{"formula": "parallel MoSi2N4 bilayer with the top layer displaced halfway from AbBcBbA BcCaCcB to AbBcBbA CaAbAaC registry", "case": "under a vertical pressure of 4 GPa, sites lettered from the bottom, anions in capitals", "xc": "optB86b-vdW", "remark": "not checked against measurements", "energy (enthalpy) relative to AbBcBbA BcCaCcB stacking [meV per unit cell]": 25.35, "d_int (distance between the layers' facing atomic planes) [Å]": 2.790}